Computed values

Formula; Space group; Method; Near-Fermi-level density of states (DOS, window half-width ≈ 0.2 eV) [states/eV per atom]; Average Fermi velocity [10⁵ m/s]
cubic MgPtPdAl; F-43m; HISS; 0.296; 11.22